DFT results

Ti₅In [Amm2], (010)-oriented surface, 4.4 Å film | GGA-PBEsol | specific surface energy 1.81 J m⁻²
Ta₃NbMo₂ [P4/mmm], (110)-oriented surface, 6.8 Å film | GGA-PBEsol | specific surface energy 2.84 J m⁻²
LiSn3BiTe5 [R3m], (11-20) surface, 6.6 Å film | PET-OMAD-S (machine-learned potential) | specific surface energy 0.48 J m⁻²
Ti₄TaN₄ [I4/m], (100)-oriented surface, 13.3 Å film | HISS (remark: doubtful: it includes the strain energy of another functional's geometry) | specific surface energy 2.50 J m⁻²